First-principles data

r²SCAN molecular dynamics gives one impact of a neutral 50 eV Ar atom on siloxane-terminated bare α-quartz SiO₂(0001) (incident along the normal, aimed at a point 0.1 Å from the highest Si atom, on a line that passes 1.57 Å from O at the top and 1.51 Å from O 0.1 Å below the top, slab at 0 K) (remark: not checked against measurements; one trajectory, not a mean) a final translational energy E_f of scattered Ar of 2.58 eV, an energy ratio E_1/E_0 of the scattered Ar projectile of 5.2 %, a polar exit angle θ_f of scattered Ar, measured from the normal of 23 deg and a scattering angle θ of reflected argon (from the direction of incidence) of 157 deg.